Calculated properties

- (0001) surface of ruthenium with all fcc hollow sites occupied by hydrogen atoms, reaction BuSH → SH* + C4H9* (BuSH = butanethiol), 1.01 nm² of surface per supercell: r²SCAN+rVV10 Bader charge of the reacting Ru atom at the transition state 0.27 e, Bader charge of the reacting C atom at the transition state -0.06 e, Bader charge of the reacting S atom at the transition state -0.16 e